DFT results

At the r²SCAN level, tetragonal Sr2Zn in I4/mcm, tetragonal shows a room-temperature resistivity of 48 μΩ·cm.